r²SCAN predicts that Pt4CuAl (Cmmm) has a mean atomic volume of 14 Å³/atom. r²SCAN gives the (101) face of SrZnSe₂ (Pnma) an ionization potential of 4.8 eV. r²SCAN gives ScZrInB₃ (P3̄m1) a ρ_calc of 5.88 g cm⁻³, an energy of cohesion of 5.86 eV per atom and a total DOS at the Fermi energy of 0.515 per eV per atom. r2SCAN+rVV10 predicts that Sr₃CaBi₁₂ (Im3̄m) has a heat of formation of -0.5 eV per atom. r²SCAN predicts that Zr₂SbN₂ (P3̄m1) has a shear modulus of 36 GPa and an E-modulus of 100 GPa. r²SCAN gives Ti₁₁Ge₄N₁₈ (C2/m) a shear modulus of 85 GPa and an E-modulus of 204 GPa. r²SCAN gives Co₃Ga₂Ge (Pmma) a shear modulus of 58 GPa and an E-modulus of 158 GPa. r²SCAN gives the (331) face of Nb₁₅Mn₁₆Be (Fm3̄m) (non-spin-polarized) a surface energy of 3.1 J/m2. r²SCAN gives AgTcO₃ (R3̄c) a ρ_calc of 7.45 g cm⁻³, an energy relative to competing phases of 135 meV atom⁻¹, an energy of cohesion of 4.63 eV per atom and a total DOS at the Fermi energy of 0.34 per eV per atom. r²SCAN gives Ti₆Sn₂O (I4/mmm) a net spin moment of 0.0 μB per atom. r²SCAN predicts that the (101̄0) face of HfZr₂WC₄ (P6₃mc) has a surface energy of 2.5 J/m2. r2SCAN+rVV10 predicts that CaBe₄SnO₇ (P6₃mc) has a ρ_calc of 4.39 g cm⁻³, an energy relative to competing phases of 2 meV atom⁻¹ and an energy of cohesion of 6.02 eV per atom.